bare amorphous HfO2, surface Hf atom (bonded to 5 O, and to F of the adsorbate; 1.7 Å below the adsorbate-free surface's top heavy atom) beside reacted HF (split into F (on Hf) and H (on O)), coverage 0.84 per nm²
functional: HSE06 ΔSCF on r2SCAN+rVV10 geometries
remark: its lab check passed, but had no case like this; one small patch, and a learned potential made the glass; other products may be lower; less sure for a transition metal in a compound
core-level Hf 4f7/2 binding-energy shift (relative to the substrate's own line): 0.34 eV